Relaxed structures from a DFT study of these cases:
- the reaction Si* + F* + H2O(g) → Si(OH)* + HF(g) at a top Si atom (originally bonded to 3 N and 1 F) on β-Si3N4(0001) with 6.0 F and 6.0 NH per nm²
- a top Si atom (originally bonded to 3 N and 1 F) carrying 1 OH (the surface has 1 F fewer) on β-Si3N4(0001) with 6.0 F and 6.0 NH per nm²

They can include metastable forms and reference structures, such as a clean host or a free molecule. Learned potentials proposed many of the starting structures, and made any amorphous part.

A slab (F8H28N60OSi45), relaxed in r2SCAN+rVV10 with the first 60 atoms held:
142
Lattice="13.1581 0 0 -6.5791 11.3953 0 0 0 27.5" pbc="T T F"
H 10.907 0.976 6
H 6.859 1.361 6
H 1.971 1.461 6
H 4.328 4.775 6
H 0.28 5.159 6
H 8.55 5.26 6
H -2.251 8.573 6
H 6.859 8.958 6
H 1.971 9.058 6
H 4.546 1.866 6.36
H -0.657 2.727 6.36
H 9.269 3.005 6.359
H -2.033 5.664 6.36
H 5.922 6.525 6.36
H 2.689 6.803 6.359
H 4.546 9.463 6.36
H -0.657 10.323 6.36
H -3.89 10.602 6.359
N 8.772 0 7.197
Si 10.487 0.212 7.197
Si 7.731 1.379 7.197
Si 1.52 2.207 7.197
N -0.203 2.392 7.197
N 4.609 2.426 7.197
N 8.752 2.779 7.197
N 2.193 3.798 7.197
Si 3.908 4.011 7.197
Si 1.152 5.177 7.197
Si 8.099 6.006 7.197
N -1.97 6.225 7.197
N 6.376 6.191 7.197
N 2.173 6.577 7.197
N -4.386 7.597 7.197
Si -2.672 7.809 7.197
Si 7.731 8.975 7.197
Si 1.52 9.804 7.197
N -0.203 9.989 7.197
N 4.609 10.023 7.197
N -4.406 10.375 7.197
N 4.386 0 8.649
N 10.985 1.02 8.649
N 1.97 1.372 8.649
N 6.783 1.406 8.649
Si 5.059 1.591 8.649
Si -1.152 2.42 8.649
Si 9.251 3.586 8.649
N -2.193 3.799 8.649
N 4.406 4.818 8.649
N 0.203 5.205 8.649
N 8.549 5.171 8.649
Si -1.52 5.389 8.649
Si 5.427 6.218 8.649
Si 2.672 7.384 8.649
N 4.386 7.597 8.649
N -2.173 8.617 8.649
N 1.97 8.969 8.649
N 6.782 9.003 8.649
Si 5.059 9.188 8.649
Si -1.152 10.017 8.649
Si -3.908 11.183 8.649
N 8.772 -0.001 10.103
Si 10.488 0.202 10.092
Si 7.738 1.384 10.092
Si 1.507 2.206 10.099
N -0.22 2.39 10.101
N 4.622 2.413 10.104
N 8.752 2.794 10.103
N 2.195 3.794 10.105
Si 3.91 3.998 10.093
Si 1.162 5.18 10.092
Si 8.089 6.01 10.092
N -1.96 6.214 10.104
N 6.361 6.19 10.105
N 2.179 6.589 10.103
N -4.387 7.599 10.107
Si -2.67 7.798 10.091
Si 7.741 8.987 10.092
Si 1.511 9.807 10.092
N -0.218 9.984 10.104
N 4.621 10.012 10.104
N -4.398 10.391 10.103
N 10.948 1.029 11.534
N 1.975 1.388 11.545
N 6.792 1.368 11.535
N 4.377 4.823 11.536
N 0.215 5.168 11.534
N 8.573 5.198 11.536
N -2.205 8.622 11.537
N 1.996 8.993 11.534
N 6.797 8.991 11.542
Si 5.076 1.589 11.574
Si -1.165 2.41 11.566
Si 9.241 3.601 11.568
Si -1.499 5.382 11.567
Si 5.416 6.203 11.571
Si 2.666 7.397 11.57
Si 5.075 9.188 11.572
Si -1.158 10.001 11.57
Si -3.913 11.205 11.569
N 10.959 3.8 11.664
N 4.388 7.598 11.674
N -2.193 11.391 11.682
N -0.15 2.369 12.936
N 4.615 2.498 12.947
N 8.684 2.744 12.944
N 6.441 6.161 12.945
N -1.958 6.289 12.947
N 2.109 6.536 12.942
N -0.137 9.945 12.945
N 4.612 10.1 12.947
Si 10.463 0.234 12.979
Si 7.724 1.35 12.982
Si 1.541 2.204 13.02
Si 3.884 4.024 12.982
Si 1.151 5.138 12.98
Si 8.125 6.012 12.982
Si -2.684 7.812 12.975
Si 7.734 8.937 12.98
Si 1.551 9.813 12.979
N -4.437 10.328 12.968
N 8.772 0 13.131
N 2.196 3.792 13.133
N -4.377 7.592 13.136
H -3.721 10.341 13.687
H 4.532 1.944 13.791
H -0.62 2.59 13.805
H 9.116 3.036 13.812
H -1.924 5.766 13.813
H 5.969 6.376 13.814
H 2.551 6.816 13.809
H 4.618 9.57 13.81
H -0.594 10.212 13.808
F 4.348 4.879 14.246
F -2.24 8.677 14.245
F 10.924 1.071 14.256
F 6.768 1.321 14.256
F 0.189 5.126 14.252
F 8.622 5.194 14.255
F 6.774 8.928 14.254
F 2.054 8.994 14.251
H 1.686 0.511 14.398
O 2.027 1.412 14.359

A slab (F8H28N60OSi45), relaxed in r2SCAN+rVV10 with the first 60 atoms held:
142
Lattice="13.1581 0 0 -6.5791 11.3953 0 0 0 27.5" pbc="T T F"
H 10.907 0.976 6
H 6.859 1.361 6
H 1.971 1.461 6
H 4.328 4.775 6
H 0.28 5.159 6
H 8.55 5.26 6
H -2.251 8.573 6
H 6.859 8.958 6
H 1.971 9.058 6
H 4.546 1.866 6.36
H -0.657 2.727 6.36
H 9.269 3.005 6.359
H -2.033 5.664 6.36
H 5.922 6.525 6.36
H 2.689 6.803 6.359
H 4.546 9.463 6.36
H -0.657 10.323 6.36
H -3.89 10.602 6.359
N 8.772 0 7.197
Si 10.487 0.212 7.197
Si 7.731 1.379 7.197
Si 1.52 2.207 7.197
N -0.203 2.392 7.197
N 4.609 2.426 7.197
N 8.752 2.779 7.197
N 2.193 3.798 7.197
Si 3.908 4.011 7.197
Si 1.152 5.177 7.197
Si 8.099 6.006 7.197
N -1.97 6.225 7.197
N 6.376 6.191 7.197
N 2.173 6.577 7.197
N -4.386 7.597 7.197
Si -2.672 7.809 7.197
Si 7.731 8.975 7.197
Si 1.52 9.804 7.197
N -0.203 9.989 7.197
N 4.609 10.023 7.197
N -4.406 10.375 7.197
N 4.386 0 8.649
N 10.985 1.02 8.649
N 1.97 1.372 8.649
N 6.783 1.406 8.649
Si 5.059 1.591 8.649
Si -1.152 2.42 8.649
Si 9.251 3.586 8.649
N -2.193 3.799 8.649
N 4.406 4.818 8.649
N 0.203 5.205 8.649
N 8.549 5.171 8.649
Si -1.52 5.389 8.649
Si 5.427 6.218 8.649
Si 2.672 7.384 8.649
N 4.386 7.597 8.649
N -2.173 8.617 8.649
N 1.97 8.969 8.649
N 6.782 9.003 8.649
Si 5.059 9.188 8.649
Si -1.152 10.017 8.649
Si -3.908 11.183 8.649
N 8.773 -0.001 10.103
Si 10.489 0.202 10.092
Si 7.739 1.384 10.091
Si 1.511 2.207 10.1
N -0.218 2.388 10.103
N 4.623 2.419 10.102
N 8.753 2.794 10.103
N 2.193 3.797 10.107
Si 3.908 4.001 10.091
Si 1.159 5.182 10.092
Si 8.089 6.01 10.091
N -1.958 6.215 10.104
N 6.361 6.184 10.103
N 2.176 6.591 10.104
N -4.386 7.596 10.103
Si -2.67 7.8 10.092
Si 7.739 8.982 10.092
Si 1.51 9.808 10.092
N -0.218 9.985 10.104
N 4.62 10.012 10.104
N -4.401 10.39 10.105
N 10.948 1.031 11.535
N 1.995 1.398 11.547
N 6.794 1.368 11.534
N 4.367 4.832 11.534
N 0.213 5.168 11.536
N 8.572 5.197 11.535
N -2.21 8.628 11.537
N 1.995 8.995 11.536
N 6.79 8.958 11.533
Si 5.079 1.59 11.566
Si -1.163 2.41 11.567
Si 9.242 3.602 11.568
Si -1.504 5.388 11.57
Si 5.417 6.207 11.569
Si 2.664 7.399 11.57
Si 5.076 9.185 11.569
Si -1.163 10.005 11.57
Si -3.913 11.199 11.572
N 4.388 0.003 11.669
N 10.961 3.8 11.668
N 4.384 7.597 11.674
N -0.143 2.363 12.936
N 4.63 2.511 12.939
N 8.685 2.744 12.944
N 6.437 6.15 12.945
N -1.968 6.3 12.943
N 2.105 6.541 12.944
N -0.141 9.949 12.945
N 4.615 10.099 12.943
N -4.474 10.338 12.94
Si 10.465 0.231 12.978
Si 7.727 1.349 12.979
Si 1.547 2.203 13.008
Si 3.887 4.031 12.975
Si 1.147 5.145 12.98
Si 8.124 6.016 12.979
Si -2.695 7.83 12.982
Si 7.727 8.948 12.978
Si 1.546 9.814 12.98
N 8.773 0 13.134
N 2.195 3.797 13.144
N 8.771 7.596 13.132
H 4.656 1.976 13.797
H -0.624 2.542 13.808
H 9.118 3.036 13.811
H -1.937 5.778 13.81
H 5.971 6.395 13.81
H 2.54 6.831 13.811
H 4.646 9.578 13.81
H -0.611 10.177 13.812
H -4.165 10.734 13.82
F 10.926 1.07 14.255
F 6.769 1.327 14.255
O 2.047 1.351 14.327
F 4.345 4.864 14.258
F 0.192 5.127 14.259
F 8.622 5.197 14.254
F -2.229 8.66 14.26
F 6.77 8.931 14.255
F 2.045 8.996 14.255
H 2.244 1.901 15.089

A slab (F8H28N60OSi45), relaxed in r2SCAN+rVV10 with the first 60 atoms held:
142
Lattice="13.1581 0 0 -6.5791 11.3953 0 0 0 27.5" pbc="T T F"
H 10.907 0.976 6
H 6.859 1.361 6
H 1.971 1.461 6
H 4.328 4.775 6
H 0.28 5.159 6
H 8.55 5.26 6
H -2.251 8.573 6
H 6.859 8.958 6
H 1.971 9.058 6
H 4.546 1.866 6.36
H -0.657 2.727 6.36
H 9.269 3.005 6.359
H -2.033 5.664 6.36
H 5.922 6.525 6.36
H 2.689 6.803 6.359
H 4.546 9.463 6.36
H -0.657 10.323 6.36
H -3.89 10.602 6.359
N 8.772 0 7.197
Si 10.487 0.212 7.197
Si 7.731 1.379 7.197
Si 1.52 2.207 7.197
N -0.203 2.392 7.197
N 4.609 2.426 7.197
N 8.752 2.779 7.197
N 2.193 3.798 7.197
Si 3.908 4.011 7.197
Si 1.152 5.177 7.197
Si 8.099 6.006 7.197
N -1.97 6.225 7.197
N 6.376 6.191 7.197
N 2.173 6.577 7.197
N -4.386 7.597 7.197
Si -2.672 7.809 7.197
Si 7.731 8.975 7.197
Si 1.52 9.804 7.197
N -0.203 9.989 7.197
N 4.609 10.023 7.197
N -4.406 10.375 7.197
N 4.386 0 8.649
N 10.985 1.02 8.649
N 1.97 1.372 8.649
N 6.783 1.406 8.649
Si 5.059 1.591 8.649
Si -1.152 2.42 8.649
Si 9.251 3.586 8.649
N -2.193 3.799 8.649
N 4.406 4.818 8.649
N 0.203 5.205 8.649
N 8.549 5.171 8.649
Si -1.52 5.389 8.649
Si 5.427 6.218 8.649
Si 2.672 7.384 8.649
N 4.386 7.597 8.649
N -2.173 8.617 8.649
N 1.97 8.969 8.649
N 6.782 9.003 8.649
Si 5.059 9.188 8.649
Si -1.152 10.017 8.649
Si -3.908 11.183 8.649
N 8.772 0.002 10.103
Si 10.488 0.205 10.092
Si 7.736 1.386 10.093
Si 1.514 2.21 10.1
N -0.215 2.387 10.103
N 4.622 2.414 10.104
N 8.754 2.795 10.105
N 2.197 3.798 10.103
Si 3.913 4 10.094
Si 1.162 5.18 10.091
Si 8.09 6.009 10.089
N -1.956 6.219 10.106
N 6.363 6.183 10.102
N 2.173 6.593 10.103
N -4.387 7.596 10.099
Si -2.673 7.802 10.093
Si 7.734 8.978 10.088
Si 1.511 9.81 10.091
N -0.22 9.983 10.106
N 4.617 10.013 10.102
N -4.402 10.386 10.103
N 10.954 1.031 11.535
N 1.999 1.402 11.546
N 6.787 1.365 11.535
N 4.38 4.83 11.534
N 0.215 5.165 11.533
N 8.589 5.202 11.532
N -2.232 8.646 11.543
N 6.771 8.919 11.518
N 1.997 8.999 11.534
Si 5.07 1.591 11.576
Si -1.147 2.405 11.576
Si 9.25 3.601 11.571
Si -1.498 5.383 11.568
Si 5.421 6.209 11.569
Si 2.656 7.399 11.571
Si 5.064 9.176 11.563
Si -1.161 10.009 11.573
Si -3.923 11.203 11.571
N -2.187 3.795 11.675
N 4.375 7.592 11.677
N -2.203 11.39 11.685
N -0.119 2.333 12.947
N 4.624 2.512 12.946
N 8.682 2.748 12.944
N 6.455 6.165 12.938
N -1.953 6.298 12.944
N 2.089 6.556 12.948
N -0.141 9.946 12.947
N 4.626 10.104 12.939
Si 10.463 0.233 12.976
Si 7.722 1.352 12.981
Si 1.585 2.223 13.025
Si 3.893 4.038 12.981
Si 1.147 5.151 12.98
Si 8.142 6.028 12.97
Si -2.666 7.827 12.991
Si 7.712 8.916 12.962
Si 1.546 9.817 12.98
N -4.636 10.433 12.968
N 8.772 0.002 13.127
N 2.203 3.819 13.127
N -4.363 7.616 13.116
H -5.431 11.037 13.203
H 4.538 1.963 13.793
H -0.592 2.545 13.817
H 9.113 3.037 13.814
H -1.881 5.79 13.817
H 5.986 6.365 13.813
H 2.536 6.835 13.812
H 4.62 9.57 13.8
H -0.608 10.189 13.812
F 4.359 4.896 14.243
F 0.182 5.119 14.249
F 6.743 8.898 14.227
F 10.926 1.069 14.252
F 6.771 1.323 14.257
F 8.644 5.224 14.25
F -2.211 8.657 14.266
F 2.055 9.003 14.253
H 2.283 0.519 14.359
O 2.139 1.474 14.363
